Crystal	Space group	Case	Theory	Remark	Result
orthorhombic CaNaAsO<sub>4</sub>	Pnma	biaxially strained by +1.5% in the (001) plane	PET-OMat-S (machine-learned potential)	without LO-TO splitting	highest zone-center phonon frequency 833 cm⁻¹
Ga3AlN3Sb	P3m1	-	DFT-PBE	-	formation energy -0.40 eV per atom